First-principles data

We ran HSE06 on r²SCAN+rVV10 geometries on layered hexagonal GaN co-doped with 8.33 cat% Zn and 8.33 cat% Si, held flat (clamped to the wurtzite phase's (0001) plane at 0% biaxial strain, one quasi-random Ga40Zn4Si4N48 cell) (remark: not checked against measurements) and found that its valence band maximum relative to that of the wurtzite film, aligned at the anions is 0.08 eV and its conduction-band edge referenced to that of the wurtzite film, with anion-site alignment is 0.13 eV.